{"compound": "tetragonal SrSi2 (strontium disilicide)", "space_group": "I41/amd, no. 141", "system": "(110)-oriented surface, 6.1-Å-thick slab", "method": "DFT-LDA", "surface formation energy [J/m2]": 0.9}
{"compound": "rhombohedral Ga2Al3As4Sb", "space_group": "R3m, no. 160", "system": "(11-20)-oriented surface, 6.2-Å-thick slab", "method": "DFT (PBE)", "surface formation energy [J/m2]": 0.6}
{"compound": "B33 ZrNi", "space_group": "Cmcm", "system": "(010) surface, 14.8 Å film", "method": "MACE-MPA-0 (machine-learned potential)", "surface formation energy [J/m2]": 1.4}
{"compound": "trigonal In3P2As", "space_group": "P3m1, no. 156", "system": "(11-20)-oriented surface, 6.3-Å-thick slab", "method": "SevenNet-l3i5 (machine-learned potential)", "surface formation energy [J/m2]": 0.5}
{"compound": "monoclinic ordered Sc0.8In0.2N", "space_group": "C2/m, no. 12", "system": "(100)-oriented surface, 13.8-Å-thick slab", "method": "DFT (PBE)", "remark": "doubtful: it includes the strain energy of another functional's geometry", "surface formation energy [J/m2]": 3.3}
{"compound": "WC-type TaC", "space_group": "P-6m2", "system": "(11-20) surface, 9.1 Å film", "method": "DFT (PBEsol)", "surface formation energy [J/m2]": 2.9, "experiment": "TaC (phase not stated): mean surface energy 1.29 J/m² (1373 K)"}
{"compound": "tetragonal CoCuAl2", "space_group": "P4/mmm, no. 123", "system": "(110)-oriented surface, 10.1-Å-thick slab", "method": "PET-OMat-S (machine-learned potential)", "surface formation energy [J/m2]": 1.5}
{"compound": "rhombohedral CdSiN2", "space_group": "R3m, no. 160", "system": "(11-20)-oriented surface, 4.7-Å-thick slab", "method": "WC", "remark": "doubtful: it includes the strain energy of another functional's geometry", "surface formation energy [J/m2]": 1.0}
{"compound": "trigonal SiGe5C6", "space_group": "P31m, no. 157", "system": "(10-10)-oriented surface, 9.5-Å-thick slab", "method": "PET-OMat-S (machine-learned potential)", "surface formation energy [J/m2]": 1.1}
{"compound": "monoclinic AlCu", "space_group": "C2/m, no. 12", "system": "(100)-oriented surface, 17.3-Å-thick slab", "method": "DFT (PBE)", "surface formation energy [J/m2]": 0.8}
{"compound": "rhombohedral ZnPtAs2", "space_group": "R3m, no. 160", "system": "(11-20)-oriented surface, 6.1-Å-thick slab", "method": "SevenNet-l3i5 (machine-learned potential)", "surface formation energy [J/m2]": 0.2}
{"compound": "CuPt-type In0.5Al0.5P", "system": "(11-20)-oriented surface, 4.0-Å-thick slab", "method": "r²SCAN+SOC", "remark": "doubtful: it includes the strain energy of another functional's geometry", "surface formation energy [J/m2]": 0.7}